Calculations on an indium-for-silicon substitution (In<sub>Si</sub>) in zircon-type ZrSiO<sub>4</sub> with DD-RSH-CAM (remark: this charge state isn't settled) yield a nearest-neighbor In-O distance (charge state -3) of 2.06 angstrom and a displacement of In from the lattice site in charge state -3 of 0.67 angstrom.